DFT results

With r²SCAN, we obtain for Sc5ZrAg4 (space group P4/mmm, No. 123) an unscreened intraband plasma energy of 3.83 eV, a minimum unscreened ħω_p over polarizations of 2.62 eV, a lowest bulk plasmon energy of 11.62 eV, a plasmonic figure of merit −ε′/ε″ at 633 nm of 0.30, an absorptance averaged over the solar spectrum in the opaque limit of 41 % and a visible transmittance T_vis at a film thickness of 10 nm of 41 %. Calculations on RhTi3S6 (space group R-3, No. 148) with r²SCAN yield an unscreened intraband plasma energy of 2.60 eV, a minimum unscreened ħω_p over polarizations of 2.48 eV, a lowest bulk plasmon energy of 21.55 eV, an absorptance averaged over the solar spectrum in the opaque limit of 56 %, a visible transmittance T_vis at a film thickness of 10 nm of 43 % and a hyperbolic window width of 0.00 eV. Calculations on Ag6Al (space group I4/mmm, No. 139) with r²SCAN yield an unscreened intraband plasma energy of 7.37 eV, a minimum unscreened ħω_p over polarizations of 7.19 eV, a plasmonic figure of merit −ε′/ε″ at 633 nm of 1.5, an absorptance averaged over the solar spectrum in the opaque limit of 18 %, a visible transmittance T_vis at a film thickness of 10 nm of 34 % and a hyperbolic window width of 0.00 eV. With r2SCAN+rVV10, we obtain for TiAsTe4 (space group C2/m, No. 12) an unscreened intraband plasma energy of 3.20 eV, a minimum unscreened ħω_p over polarizations of 2.43 eV, a lowest bulk plasmon energy of 17.76 eV, an absorptance averaged over the solar spectrum in the opaque limit of 47 %, a visible transmittance T_vis at a film thickness of 10 nm of 27 % and a hyperbolic window width of 0.00 eV. With r²SCAN, we obtain for Ba3Zn3In8 (space group Immm, No. 71) an unscreened intraband plasma energy of 3.27 eV, a minimum unscreened ħω_p over polarizations of 3.11 eV, a lowest bulk plasmon energy of 10.78 eV, a plasmonic figure of merit −ε′/ε″ at 633 nm of 0.39, an absorptance averaged over the solar spectrum in the opaque limit of 34 % and a visible transmittance T_vis at a film thickness of 10 nm of 19 %. Calculations on La2PdAuZn4 (space group Amm2, No. 38) with r²SCAN yield an unscreened intraband plasma energy of 3.79 eV, a minimum unscreened ħω_p over polarizations of 3.11 eV, a lowest bulk plasmon energy of 12.29 eV, a plasmonic figure of merit −ε′/ε″ at 633 nm of 0.06, an absorptance averaged over the solar spectrum in the opaque limit of 39 % and a visible transmittance T_vis at a film thickness of 10 nm of 22 %. With r²SCAN, we obtain for SrAgAl2Si (space group Imm2, No. 44) an unscreened intraband plasma energy of 4.32 eV, a minimum unscreened ħω_p over polarizations of 2.99 eV, a lowest bulk plasmon energy of 13.49 eV, an interband absorption onset energy of 0.33 eV, an absorptance averaged over the solar spectrum in the opaque limit of 48 % and a visible transmittance T_vis at a film thickness of 10 nm of 24 %. With r²SCAN, we obtain for Mo2NiB2 (space group Immm, No. 71) an unscreened intraband plasma energy of 3.40 eV, a minimum unscreened ħω_p over polarizations of 3.29 eV, an absorptance averaged over the solar spectrum in the opaque limit of 42 %, a visible transmittance T_vis at a film thickness of 10 nm of 17 %, a hyperbolic window width of 0.00 eV and an average interband contribution to Im(ε) in the 800–2500 nm range of 44.